DFT results

HNEt2 adsorbed on α-quartz SiO2(0001) with 9.7 geminal silanols per nm², coverage 0.70 per nm², reacted: C4H12N (with H from the surface, unbound) by HSE06-D3//r²SCAN+rVV10 (remark: the same calculation in r2SCAN+rVV10 missed its lab check; other products may be lower) → reactive adsorption energy relative to the gas-phase molecule (negative = exothermic) -0.91 eV
N2O on the bare RuAl(110) surface, coverage 1.00 per nm², reacted: split into N2 (on Ru) and O (on Al and Ru), 1 N-O bond opened by vdW-DF2 (remark: the same calculation in r2SCAN+rVV10 missed its lab check; other products may be lower) → reactive adsorption energy relative to the gas-phase molecule (negative = exothermic) -4.56 eV